Simulation summary

Crystal	Symmetry	System	measured	Method	Remark	Result
GeSi6C6Sn	R3m	+2% uniaxial strain along [11-20], other dimensions held	-	GFN1-xTB (tight binding)	-	theoretical bandgap 0.0 eV
SnGe3Si12	Cm	-	-	r²SCAN	-	theoretical bandgap 0.4 eV
Sb4Ga3AlN8	P3m1, trigonal	-	-	LDA	doubtful: it includes the strain energy of another functional's geometry	enthalpy of formation -0.1 eV per atom
Hg3Mg3Se5S	Cm, monoclinic	under biaxial strain of +0.5% in the (001) plane	-	GGA-PBE	-	unit cell dimension a 7.517 Å; unit-cell parameter b 13.03 Å; length of lattice vector c 7.372 Å; mass density 5.389 g/cc; average distance from each atom to its closest neighbor 2.583 Å; minimum first-shell coordination distance d_min of Mg 2.478 Å
sodium indate	R-3m, rhombohedral	-	-	MACE-MPA-0 (machine-learned potential)	without LO-TO splitting	ω_max(Γ) 516 cm⁻¹
cubic CaTiO3	Pm-3m	-	CaTiO3 (perovskite, Pnma): band gap = 3.56 eV	GW (G0W0@PBE)	-	theoretical bandgap 3.4 eV
TaHfSi2	Cmmm, orthorhombic	-	-	GGA-PBE	-	unit cell dimension a 3.715 Å; unit-cell parameter b 4.730 Å; length of lattice vector c 7.601 Å; mass density 10.33 g/cc; average distance from each atom to its closest neighbor 2.639 Å
SnHf3O8	C222, orthorhombic	-	-	r²SCAN	-	mass density 7.834 g/cc; average distance from each atom to its closest neighbor 2.049 Å; unit cell dimension a 5.617 Å; unit-cell parameter b 10.51 Å; length of lattice vector c 5.615 Å; mean bond length between the Sn site and its 6 nearest neighbours 2.069 Å
HfEr	P-6m2, hexagonal	-	-	GGA-PBEsol	-	magnetic moment per atom 1.2 Bohr magnetons per atom
Nb4LiNa3O12	C2, monoclinic	-	-	r2SCAN+D3(BJ)-ATM	-	electron effective mass m* 2.94 m_e
AlGaSc2O6	Cm, monoclinic	-	-	SevenNet-0+D3(BJ) (machine-learned potential)	-	enthalpy of formation -3.0 eV per atom
Sn3Ge4Te7	C2/m, monoclinic	under biaxial strain of -1.5% in the (010) plane	-	r²SCAN	-	unit cell dimension a 18.64 Å; unit-cell parameter b 4.370 Å; length of lattice vector c 10.51 Å; mass density 6.444 g/cc; average distance from each atom to its closest neighbor 2.992 Å; minimum first-shell coordination distance d_min of Ge 2.941 Å
Al3TiO6	R3, rhombohedral	-	-	MACE-MPA-0 (machine-learned potential)	without LO-TO splitting	ω_max(Γ) 688 cm⁻¹
NbTaLi2O6	Pmm2, orthorhombic	-	-	GGA-PBE	-	static dielectric constant 35
PbAlO2	P63/mmc, hexagonal	-	-	LDA	doubtful: it includes the strain energy of another functional's geometry	enthalpy of formation -1.5 eV per atom
AlInN2	R-3m, rhombohedral	under biaxial strain of -0.5% in the (0001) plane	Al0.5In0.5N (alloy, wurtzite, P63mc): optical gap = 2.56 eV (film, sputtered on sapphire, degenerate n-type 10^20-10^21 cm-3, Burstein-Moss shifted)	GLLB-SC	-	theoretical minimum vertical band gap 3.630 eV